DFT results

crystal; symmetry; system; method; volume [Å³ per atom]
As4MgSn2Zn; I-4, No. 82; (100) in-plane biaxial strain of -1%; r2SCAN+D3(BJ)-ATM; 25.9